Calculated properties

Si substituting for Sn (site 2 of 4) in Sn4GeS4Se6 [P3m1] (1 in 12) was studied in r2SCAN+D3(BJ), where its substitution energy equals 0.13 eV.
Hf6PtSe2 [P-62m] was studied in SCAN+rVV10, where its density of states within about 0.2 eV of the Fermi energy equals 0.442 states/eV per atom.
The (101) surface of Pd4Ni [I4/mmm] (8.1 Å film) was studied in DFT (r2SCAN), where its workfunction equals 4.61 eV.
HfMn4As2(100) [P42/mnm] (6.9 Å slab) was studied in DFT (PBEsol) (remark: doubtful), where its specific surface energy equals 1.90 J m⁻².
Within DFT (PBEsol), the (10-10) surface of Sn3BiTe4 [R-3m] (6.6 Å film) is found to have a calculated electronic band gap of 0.00 eV.
Within MS-PBEl, Sc substituting for V in WVS4 [P-3m1] (1 in 6) (remark: doubtful: it includes the strain energy of another functional's geometry) is found to have a substitution energy of -0.14 eV.
Within PET-OMat-S (machine-learned potential), BAl2InSb2As2 [P2] is found to have an excess enthalpy over a mechanical mixture of Cmm2 BAl3Sb2As2 and Cmm2 BIn3Sb2As2 of 12.73 meV per atom.
Within DFT (r2SCAN), a neutral Al vacancy defect (site 2 of 2) in InAl2N3 [R3] (24-site supercell) is found to have a net μ_spin per cell of 3 μB and a largest on-site spin moment of 0.625 μB.
A two-dimensional crystal of NbSn2S4Se2 [C2/m] (3-layer) was studied in HISS (remark: doubtful), where its workfunction equals 5.75 eV.
W substituting for Ta (site 1 of 2) in Ta2MoAlN2 [P21/m] (1 in 8) was studied in hybrid DFT (HSE06), where its substitution energy equals 2.22 eV.
Within r2SCAN+SOC, ScGe [Pnma] is found to have a formation enthalpy of -0.90 eV atom⁻¹.
RhPd8(110) [I4/mmm] (11.6 Å slab) was studied in r2SCAN+SOC (remark: doubtful: it includes the strain energy of another functional's geometry), where its specific surface energy equals 1.73 J m⁻².
Within LAK, PdPtOCl2 [C2/c] (remark: doubtful: it includes the strain energy of another functional's geometry) is found to have an excess enthalpy over a mechanical mixture of I41/amd Pd2OCl2 and I41/amd Pt2OCl2 of -3.559 meV per atom.
A Mo substitutional on Zn in stannite Cu2ZnGeS4 (site fraction 1/5) was studied in PBEsol+SOC (remark: doubtful: the moment doesn't fit the electron count, so bands are partly filled on this k-mesh), where its net μ_spin per cell equals 1.857 μB, its largest on-site spin moment equals 0.931 μB and its maximum absolute m_orb over all atomic sites equals 0.069 μB.
Within hybrid DFT (HSE06), Hf2CrIn(110) [P4/mmm] (11.5 Å slab) is found to have a calculated electronic band gap of 0.00 eV.
V5W4Ru [P4/mmm] was studied in DFT (PBEsol), where its lowest optical phonon frequency at Γ (imaginary shown as negative) equals 51.60 cm^-1.
Within DFT-LDA, Li2AgTlCl6 [R3] is found to have a calculated widest DOS gap near the Fermi level EF of 2.550 eV and a calculated energy gap between occupied and unoccupied states of 0.961 eV.
Within PET-OMat-S (machine-learned potential), MnFePt2Ni8 [C2/m] is found to have a mean atomic volume of 11.9 Å³ per atom.
Within DFT (r2SCAN), Ba2AgSbO6 [I4/m] is found to have a Hill-averaged shear modulus GH of 43.27 GPa, a VRH-averaged elastic modulus E of 115.1 GPa, an elastic stiffness constant C11 of 216.3 GPa, an elastic stiffness constant C12 of 83.40 GPa, an elastic stiffness constant C13 of 83.06 GPa and an elastic stiffness constant C33 of 122.9 GPa.
A neutral O vacancy in CoCNO2H5Cl2 [C2/c] (48-atom cell, from the pure elements) was studied in rVV10 (remark: doubtful: the cell isn't fully relaxed), where its formation enthalpy equals 3.67 eV.
Fe3PtNi2 [Pmma] was studied in hybrid DFT (HSE06), where its density of states within about 0.4 eV of the Fermi energy equals 0.436 states/eV per atom, its spin polarisation in the vicinity of the Fermi level equals -48.10 % and its largest on-site spin moment equals 3.379 μB.
A neutral C vacancy defect in Ta5CN4 [P-6m2] (pure-element reservoirs, 40-atom supercell) was studied in DFT (r2SCAN), where its formation enthalpy equals 2.25 eV.
TaMo3Se8 [Pm] was studied in optB88-vdW, where its formation enthalpy equals -0.69 eV atom⁻¹.
Pd4As [P-421c] was studied in PET-OMat-S (machine-learned potential), where its lowest optical phonon frequency at Γ (imaginary shown as negative) equals 56.99 cm^-1.